{"compound": "Cs2KThAt6", "space_group": "P4/mmm", "method": "r2SCAN+rVV10", "magnitude of ms(Th) with SOC [μB]": 0.37, "net spin moment with SOC [μB per formula unit]": 0.95}
{"compound": "PuRb5O6", "space_group": "C2/m, monoclinic", "method": "r2SCAN", "magnitude of ms(Pu) with SOC [μB]": 1.11, "net spin moment with SOC [μB per formula unit]": 0.96}
{"compound": "BiMgSc2", "space_group": "P4/mmm, tetragonal", "method": "r2SCAN", "magnitude of ms(Sc) with SOC [μB]": 0.46}
{"compound": "Al3AuTi2", "space_group": "R-3m, rhombohedral", "method": "r2SCAN", "magnitude of ms(Ti) with SOC [μB]": 0.57, "net spin moment with SOC [μB per formula unit]": 1.32}